We ran r²SCAN on CuIn3 (space group P4/mmm) and found that its density is 7.89 g/cm³, its energy above competing phases is 116 meV/atom, its cohesive energy is 2.72 eV/atom and its states at Fermi level is 0.38 per eV per atom.